{"formula": "intermetallic ZrWCo (103)", "sg": "Imma", "xc": "r²SCAN", "specific surface energy [J/m2]": 2.61}
{"formula": "MgIr₂O₄ (magnesium iridium oxide)", "sg": "Fd-3m", "case": "(111) face", "xc": "r²SCAN", "specific surface energy [J/m2]": 1.52}
{"formula": "Ti₂La₃Ge₂Si₂N₁₁ (120)", "sg": "Pba2", "xc": "r²SCAN", "remark": "may be polar", "specific surface energy [J/m2]": 1.74}
{"formula": "CdBe₅Se₆ (cadmium beryllium selenide)", "sg": "P-4m2", "case": "(001) face", "xc": "r²SCAN", "specific surface energy [J/m2]": 0.75}
{"formula": "ordered CsGe₀.₅Si₀.₅ (100)", "sg": "I-4c2", "xc": "r²SCAN", "specific surface energy [J/m2]": 0.23}
{"formula": "intermetallic HfZn₂Al (111)", "sg": "P4/mmm", "xc": "GGA-PBEsol", "specific surface energy [J/m2]": 1.95}
{"formula": "ZnMgP₂S₆ (0001)", "sg": "P-31c", "xc": "r²SCAN+rVV10", "specific surface energy [J/m2]": 0.13}
{"formula": "Zn₉Ga₄Te₁₁ (zinc gallium telluride)", "sg": "Cm", "case": "(100) face", "xc": "r²SCAN", "specific surface energy [J/m2]": 0.27}